## clean (0001) surface of ruthenium, C atom (bonded to 2 H and 2 C; one of 2 alike) of intact adsorbed Ru(EtCp)2, 0.99 nm⁻² coverage
r²SCAN+rVV10 results
remark: at best metastable, as a reacted form is lower
smallest bond length d(C–H): 1.09 angstrom
distance from C to its farthest bonded H neighbor: 1.11 angstrom
length of the shortest carbon–carbon bond: 1.49 angstrom
upper end of the C–C bond-length range: 1.52 angstrom
height z (z = 0 at the top heavy atom of the adsorbate-free surface): 3.4 angstrom